{"formula": "monoclinic HfO2", "sg": "P21/c", "case": "Co on Hf's site, net spin 4 μB at charge -1 and 3 μB at charge -2", "xc": "hybrid DFT (HSE06)", "remark": "the host also self-traps holes; such barriers missed their lab check, and real ones can be far lower", "Marcus barrier for hole capture in charge state -2 [eV]": 0.38}